DFT results

formula & case & theory & remark & result \\
\hline
a-SiO$_{2}$ with an OH site density of 4.1 sites/nm² & imidazole adsorbed, cell footprint 1.45 nm², gas pressure set to 10 Pa & transition-state theory on r2SCAN+rVV10 & not checked against measurements; one patch of a glass that a learned potential made; the slab has a lower form & log10 θ$_{eq}$ of the intact molecule at 250 °C, neglecting reactions -0.9 \\
gas-phase reaction GaMe2(CH2Ph) → GaMe2 + CH2Ph & - & a collision-limit estimate on ωB97M(2)//PBE0-D3(BJ) & not checked against measurements & upper limit of log10 k∞ (k∞ in s⁻¹) at 200 °C -11.1; upper limit of log10 k∞ (k∞ in s⁻¹) at 300 °C -5.8; upper limit of log10 k∞ (k∞ in s⁻¹) at 400 °C -2.0 \\
reaction of the OH⁻ ion with Si(GeH$_{3}$)$_{2}$F-H (a cluster model of SiGe) in water that breaks the Si-H bond & with 3 extra explicit water molecules and 1 M etchant, via an associative route & ωB97M-V/SMD//B3LYP-D4 & this method missed its lab check & complexation free energy at 25 °C (reactant complex minus separated reactants) 37.3 kJ mol⁻¹; ΔG(INT) vs. separated reactants (adduct, 25 °C) -26.4 kJ mol⁻¹; Gibbs free energy of TS2 (Si–H cleavage and 2 H transfers) relative to the separated reactants at 25 °C 36.5 kJ mol⁻¹; free energy of the product complex with respect to the isolated reactants at 25 °C -95.3 kJ mol⁻¹ \\
C_S in free-standing monolayer 2H-MoS$_{2}$ & - & HSE06 hybrid DFT & such values missed their lab check & (+/0) level relative to the valence band maximum -0.23 eV; (+/0) level's depth below the conduction band minimum 2.45 eV; (+1/0) charge transition level relative to the vacuum level -6.61 eV; (0/-) level relative to the valence band maximum 1.53 eV; (0/-) level's depth below the conduction band minimum 0.69 eV; (0/-1) charge transition level relative to the vacuum level -4.84 eV \\
In-Ga-Zn oxide (amorphous, 2:1:1 metal atomic ratio) & In atom (neighbours O at 2.07, 2.11, 2.15 and 2.22 Å; nearest metal In at 3.12 Å; 2.15 Å from the defect) with the most spin in its sphere at an O vacancy (charge +1; the missing O was bonded to 2 In and 2 Zn; nearest metals In at 2.1 Å, Zn at 2.2 Å, In at 2.3 Å, Zn at 2.5 Å and Zn at 3.5 Å) & r2SCAN meta-GGA & a learned potential made the glass; it may ionize in a larger cell; this form is never the stable one in HSE06 & integrated s spin density within the atom's PAW sphere 0.055 electrons; α minus β p-electron population in the atom's PAW sphere 0.034 electrons; on-site d spin population (PAW sphere) 0.010 electrons \\
anatase-phase TiO$_{2}$ with 1 Ti replaced by Sb and 1 O replaced by N in a cell of 8 formula units & most stable configuration found, fully relaxed cell, monoclinic Cm, parent anatase axes with a ≤ b, monodomain, constant strain, T = 0 K & DFT-LDA & the same calculation in r2SCAN+rVV10 missed its lab check & avg. static dielectric constant κ 37.6; zero-frequency relative permittivity along a 43.9; zero-frequency dielectric constant for E ∥ b 44.0; c-axis static dielectric constant 24.8 \\
polar orthorhombic (Pca21) Hf0.5Zr0.5O2 with In on 3.12% of the cation sites and Ta on 3.12% of the cation sites & stress-free, one quasi-random Hf15Zr15InTaO64 cell & r2SCAN+rVV10 & not checked against measurements & arithmetic mean of the Voigt and Reuss bulk moduli 217 GPa; isotropic aggregate shear modulus, (G$_{V}$ + G$_{R}$)/2 113 GPa \\
In-Ga-Zn oxide (amorphous, 2:1:2 metal atomic ratio) & O atom (bonded to 1 In, 1 Ga and 2 Zn; 3.69 Å from the defect) at interstitial H (charge +1; as a hydroxyl; nearest metals Zn at 2.5 Å, Zn at 2.6 Å, In at 2.8 Å, Zn at 2.9 Å and Zn at 3.0 Å) & r2SCAN meta-GGA & such values missed their lab check; a learned potential made the glass & ¹⁷O quadrupole coupling C_Q (eQV_zz/h) 3.49 MHz; η (EFG) 0.86 \\